GaAlNSb in P-4m2 | vdW-DF3-opt1 | formation energy -0.2 eV/atom
As3ScSe6 in R3m | r2SCAN+D3(BJ) | volume 23 Å³/atom
Ga2Ru in Fddd, at a pressure of 4.5 GPa | rev-vdW-DF2 | volume 14 Å³/atom
S2Se4Ti2Zr in C2 | rVV10 | volume 23 Å³/atom